According to DFT (PBEsol), rhombohedral AlBiO3 (R3c) (ε_biax = -1% in the (0001) plane) has a calculated band gap of 2.82 eV. At the DFT-LDA level, a sheet of InSc3SeTe5 shows a calculated band gap of 0.00 eV. At the DFT (PBE) level, AlScMgO4 (R3m) (ε_biax = +0.5% in the (0001) plane) shows a calculated band gap of 4.16 eV. According to HSE06@PBE, SnHfO4 (Pmmn) (at 8 GPa) has a calculated band gap of 3.77 eV.